Calculated properties

Task: estimate the r2SCAN meta-GGA result for a substitutional Al dopant in diamond (C) (ground-state configuration in each charge state).
Answer: relaxation volume (charge -1, Fermi level at the valence band top) 10.3 Å³, relaxation volume (charge -1, Fermi level at the conduction band bottom) 9.5 Å³, slope of the formation energy with tensile biaxial strain in the (001) plane (charge -1, Fermi level at the valence band top) -518 meV/% and slope of the formation energy with tensile strain under uniaxial stress along [110] (charge -1, Fermi level at the valence band top) -256 meV/%

Task: estimate the r2SCAN+rVV10//rev-vdW-DF2 result for the reaction Ir(EtCp)(chd)(g) + 9/2 H2(g) → Ir(s) + 13/2 C2H4(g) (chd: 1,3-cyclohexadiene) (remark: this method missed its lab check, putting depositions too far uphill).
Answer: electronic reaction energy 1.11 eV, reaction free energy with each gas at 1 bar (200 °C) -0.22 eV, reaction free energy with each gas at 1 bar (300 °C) -0.58 eV and reaction free energy with each gas at 1 bar (400 °C) -0.92 eV

Q: What does B2GP-PLYP-D3(BJ)//ωB97X-D3(BJ) give for the gas-phase dissociative electron attachment e⁻ + SiMe2(CF3) → SiMe2⁻ + CF3 (remark: not checked against measurements)?
A: The thermochemical threshold energy at 0 K is 2.28 eV.

Q: What does r2SCAN meta-GGA give for B2 CaPd (r²SCAN geometry)?
A: The ballistic conductance per area (across the (001) plane) is 0.394 ×10¹⁵ S/m², the ballistic conductance per area (across the (110) plane) is 0.442 ×10¹⁵ S/m² and the ballistic conductance per area (across the (111) plane) is 0.451 ×10¹⁵ S/m².

Q: What does r2SCAN meta-GGA give for an O atom (bonded to 3 In and 1 Zn at 1.95 to 2.34 Å) in amorphous In-Ga-Zn oxide (In:Ga:Zn = 4:2:3) (defect-free, quenched sample 3) (remark: such values missed their lab check; a learned potential made the glass)?
A: The quadrupole coupling C_Q of ¹⁷O is 2.77 MHz and the field-gradient asymmetry η is 0.05.

Q: What does harmonic transition-state theory on RPBE//rev-vdW-DF2 give for the reaction Ru(dmbd)(CO)3* + O* → Ru(CH3C(CH)C(CH2)CH3)(CO)3* + OH* on Ru(10-15) (dmbd: 2,3-dimethylbutadiene) (remark: only an estimate, as no saddle converged)?
A: The log10 of the forward rate constant in s⁻¹ (200 °C, per site at unit coverages) is -5.1, the log10 of the forward rate constant in s⁻¹ (300 °C, per site at unit coverages) is -1.7, the log10 of the forward rate constant in s⁻¹ (400 °C, per site at unit coverages) is 0.7 and the log10 of the backward rate constant in s⁻¹ (300 °C, per site at unit coverages) is -14.1.

Q: What does LAK on r2SCAN geometries give for an O atom (bonded to 1 In and 3 Zn; 2.55 Å from the defect) at an O vacancy holding one H (charge -1; as H on metal; the missing O was bonded to 1 In and 3 Zn; nearest metals Zn at 1.5 Å, Zn at 2.0 Å, Zn at 2.1 Å, In at 2.1 Å and In at 3.5 Å) in amorphous In-Zn mixed oxide with a molar In-to-Zn ratio of 1:3 (remark: such values missed their lab check; a learned potential made the glass; it may ionize in a larger cell; metals trap two of the electrons, and in HSE06 such forms are almost never as stable as charge +1)?
A: The quadrupole coupling C_Q of ¹⁷O is 2.95 MHz.

Task: estimate the r2SCAN+rVV10 result for wz-AlN with Ge and compensating vacancies on 12.5% and 4.17% of the cation lattice sites, respectively (stress-free, Al40Ge6N48 SQS supercell, one configuration, monodomain).
Answer: clamped-ion piezoelectric constant e33 -0.45 C/m², internal-strain part of the piezoelectric constant e33 1.91 C/m² and clamped-ion elastic constant C33 471 GPa

Task: estimate the rev-vdW-DF2//r2SCAN+rVV10 result for an inhibitor layer of hexamethyldisilazane (bound by SiMe3(NHSiMe3) + H* → SiC3H9* + SiC3H11N) on amorphous SiO2 with 4.1×10¹⁴ OH/cm² (simulation cell cross-section 1.45 nm²) (remark: r2SCAN+rVV10 missed its lab check on layers' densities and losses; one patch of a glass that a learned potential made; the slab has a lower form).
Answer: reaction energy per added molecule (from 0 to 0.7 per nm²) -0.81 eV, reaction energy per added molecule (from 0.7 to 1.4 per nm²) -0.83 eV, reaction energy per added molecule (from 1.4 to 2.1 per nm²) -0.57 eV, reaction energy per added molecule (from 2.1 to 2.8 per nm²) -0.37 eV and reaction energy per added molecule (from 2.8 to 3.4 per nm²) -0.06 eV

Task: estimate the r2SCAN+rVV10 result for AlCl3 on InP(100) (2×2) with P dimers each bearing a single H (molecular adsorption, coverage 0.72 nm⁻²) (remark: not checked against measurements; counts from the monomer, though the vapour can be largely dimers).
Answer: adsorption energy (negative if bound) -1.83 eV

Task: estimate the ωB97X-D3(BJ) result for the transition state of the gas-phase reaction MoOF4 + Si(OH)(NH2)3 → MoO(OSi(NH2)3)F3 + HF (singlet path; second reactant: a molecular model of a silanol on nitride; surface modeled: silicon nitride).
Answer: H-F distance (forming bond) 1.20 Å and H-F Mayer bond order (forming bond) 0.43

Task: estimate the LAK + Landauer transport result for the C11b MoSi2 (7 -5 10)/(3 -1 22) 64° asymmetric grain boundary (remark: the same calculation in r2SCAN missed its lab check on pure metals' clean boundaries; sensitive to the cell, as the crystal has few channels).
Answer: specific resistance 21.1 fΩ m², mean electron reflection probability (incident from the (7 -5 10) grain) 70.8 %, mean electron reflection probability (incident from the (3 -1 22) grain) 70.5 % and Landauer conductance per area 0.03346 ×10¹⁵ S/m²

Task: estimate the r2SCAN+rVV10//rev-vdW-DF2 result for Cl transfer from Al(CH3CH(CH2)CH3)3Cl* to the Al/Sc-terminated Al3Sc(111) surface to give Al(CH3CH(CH2)CH3)3* and Cl* (remark: the same calculation in rev-vdW-DF2 missed its lab check; only an estimate, as no saddle converged).
Answer: activation barrier from the adsorbed reactant 0.20 eV

Task: estimate the RPBE on rescaled r2SCAN geometries result for an unsupported (001) film with a thickness of 1.07 nm, made of orthorhombic TiSi2 (space group Fddd, no. 70) (axes chosen so that a < b < c, 5-atomic-layer slab, ordered nitrogen overlayer on the upper surface, coverage 5.1 atoms nm⁻², 300 K, current in the [1-10] direction) (remark: not checked against measurements).
Answer: ballistic conductance per width 4.81 G₀/nm, ballistic conductance per cross-sectional area 0.346 ×10¹⁵ S/m², ratio to the bulk's ballistic conductance per area 0.565 and ratio to the bulk's conductivity (at the same constant relaxation time) 0.313

Q: What does PW6B95-D3(BJ)//ωB97X-D3(BJ) give for the bimolecular gas-phase exchange SiH2Cl2 + BH3 → SiH3Cl + BH2Cl (remark: not checked against measurements)?
A: The reaction enthalpy at 298 K is -8.0 kJ/mol.

Task: estimate the rev-vdW-DF2 result for the reaction N2* → 2 N* on Si-terminated NbSi2(10-12).
Answer: N-N distance in the transition state (breaking bond) 1.76 Å, magnitude of the transition state's imaginary frequency (rigid slab) 463 cm-1, net Bader charge on the adsorbate in the transition state -2.83 e and zero-point correction to the forward barrier -0.05 eV

Task: estimate the HSE06 hybrid DFT result for interstitial F next to interstitial F in bixbyite In2O3 (space group Ia-3) (charge -1, spin 1/2, about C1 symmetry, nucleus: In with 6 O at 2.12 to 2.26 Å, 2.26 Å from the atom with the most spin) (remark: the isotropic part lacks core polarization).
Answer: principal ¹¹⁵In hyperfine value (smallest in size) -58.4 MHz, principal ¹¹⁵In hyperfine value (middle in size) -59.0 MHz and principal ¹¹⁵In hyperfine value (largest in size) -64.8 MHz

Q: What does RPBE//rev-vdW-DF2 give for the reaction SiH4* + F* → SiH3* + HF* on Si-terminated TaSi2(10-12) (remark: not checked against measurements)?
A: The reaction energy (each species adsorbed separately) is 0.78 eV.

Task: estimate the rev-vdW-DF2//r2SCAN+rVV10 result for the etch step (*Si)2(*SiH)GeH + H2O(g) → (*Si)(*SiH)GeH(OH) + *SiH (H2O breaking the Ge-Si back bond) on Si0.5Ge0.5(100)-(2×1) with its dimer atoms each bearing one H (one Ge at the site coordinated before the step to H at 1.54 Å and Si at 2.40, 2.41 and 2.44 Å, 1.22 nm² simulation cell) (remark: r2SCAN+rVV10 missed its lab check on barriers; one random arrangement of the alloy).
Answer: activation barrier (from the adsorbed state) 1.73 eV, transition-state energy (relative to the separated reactants) 1.52 eV, reverse barrier 0.88 eV and overall barrier (largest rise from any state to a later one) 1.73 eV

Q: What does HSE06 on r2SCAN geometries give for an H atom (of a hydroxyl; nearest O at 0.987 and 1.69 Å; its O has In at 2.12 Å (which has 6 O), In at 2.27 Å (4 O), In at 2.48 Å (6 O)) at interstitial H (charge -1; as a hydroxyl; nearest metals In at 2.3 Å, Zn at 2.4 Å, In at 2.5 Å, Zn at 2.5 Å and In at 2.7 Å) in amorphous multicomponent oxide with In, Ga and Zn cations in a mole ratio of 4:1:1 (remark: such values missed their lab check, which had only other elements; a learned potential made the glass; it may ionize in a larger cell; metals trap two of the electrons, and in HSE06 such forms are almost never as stable as charge +1)?
A: The quadrupole coupling C_Q of ²H is 0.222 MHz and the field-gradient asymmetry η is 0.08.

Task: estimate the HSE06 (relaxed in HSE06) result for F on O's site in amorphous Ga2O3 (at an O site originally bonded to Ga at 1.81 Å, Ga at 1.87 Å, Ga at 1.92 Å, Fermi level at the conduction band minimum, against ½F2 and ½O2) (remark: a learned potential made the glass; not checked against measurements; one site in one model).
Answer: formation energy (charge +1) 0.53 eV

Q: What does DFT-LDA give for a SrTiO3/CaTiO3 superlattice (perovskite structure, (111) orientation) (3 + 1 cation layers per period, relaxed at zero stress, P1) (remark: not checked against measurements; its symmetry isn't settled)?
A: The calculated band gap is 2.14 eV.

Q: What does HSE06 hybrid DFT give for an O vacancy near the monoclinic-HfO2(001)/amorphous-SiO2 interface (site bonded to 3 Hf atoms, 5.9 Å on the monoclinic HfO2 side of interface 2) (remark: one site in one model)?
A: The net spin moment (charge state +2) is 0.00 μB and the shortest distance across the vacancy, Hf-Hf (charge state +2) is 3.66 Å.

Q: What does r2SCAN+rVV10 give for the reaction Si-O + HF → Si-F + H-O of one molecule with one Si-O bond in Hf2Si2O5N2 in non-crystalline form (at one 1.59 Å bond picked as typical, with the attacked Si bonded to 2 O and 2 N, and the leaving O to 1 Si and 1 Hf at an angle of 171° to the bond, before the molecule comes) (remark: a learned potential made the glass)?
A: The Bader charge of the attacked Si is 3.18 e and the Bader charge of the leaving O is -1.51 e.